With HSE, we obtain for Sr₂LaAl₂NbO₉ (P3̄m1, no. 164) a net magnetic moment μ of 0.0 Bohr magnetons per atom.

Calculations on Cu2In3Sn (R3m) with r²SCAN yield a net magnetic moment μ of 0.0 Bohr magnetons per atom.

With GGA-PBEsol, we obtain for MgCoIn₂ (P4₂/mnm, no. 136) a net magnetic moment μ of 0.0 Bohr magnetons per atom.

Calculations on ZnSnN2 (P-4m2) with r2SCAN+rVV10 yield a net magnetic moment μ of 0.0 Bohr magnetons per atom.

Calculations on Sr₂Th₅V₈O₃₂ (P4̄, no. 81) with r²SCAN yield a net magnetic moment μ of 0.0 Bohr magnetons per atom.

With r²SCAN, we obtain for Mg₄Al₂Te₇ (C2, no. 5) a net magnetic moment μ of 0.0 Bohr magnetons per atom.

With r2SCAN+rVV10, we obtain for SnGeTe2 (Pmc21) a net magnetic moment μ of 0.0 Bohr magnetons per atom.

With r²SCAN, we obtain for CdGe4As2 (I41/amd) a net magnetic moment μ of 0.0 Bohr magnetons per atom.